Simulation summary

Within PBEsol on HSE06 geometries, W(Ga) in wurtzite gallium nitride (charge +1, spin 1, about C3v symmetry, nucleus: Ga with 4 N at 1.94 to 1.98 Å, 3.28 Å from the atom with the most spin, mean of 3 alike) is found to have a nuclear quadrupole coupling constant (NQCC) of gallium-69 of 10.6 MHz and a N↑ − N↓ in the atom's Voronoi cell of 0.018 electrons.